Calculated properties

compound & space group & theory & CBM effective mass [m_e] & lab value \\
\hline
C$_{16}$H$_{17}$ClO$_2$Sn & No. 9 & r2SCAN+rVV10 & 7.30 & - \\
SnMgNd$_2$O$_6$ & No. 14 & DFT-r2SCAN & 0.51 & - \\
Sb$_2$Se$_3$ (antimony triselenide) & No. 167 & r2SCAN+rVV10 & 0.18 & Sb2Se3 (Pnma): electron mass = 2.2 m_e \\
TaLi$_2$CsSe$_4$ & No. 40 & r2SCAN+rVV10 & 2.00 & - \\